With r²SCAN, we obtain for a crystalline Zr3AlC4 gate electrode on Al2O3, with 4.5 interfacial O atoms per nm² (remark: a learned potential made the glass; this method failed its lab check) an effective work function of 3.633 eV. With HSE06 with spin–orbit coupling, we obtain for the SiSn (Sn content 3.125%)–SiGe (Ge content 21.875%) heterointerface grown on Si0.75Ge0.25(001) a band offset CBM(Si0.78125Ge0.21875) − CBM(Si0.96875Sn0.03125) of 0.111 eV, a band offset VBM(Si0.96875Sn0.03125) − VBM(Si0.78125Ge0.21875) of -0.070 eV, a calculated energy gap of Si0.96875Sn0.03125 of 0.982 eV and a calculated energy gap of Si0.78125Ge0.21875 of 1.023 eV.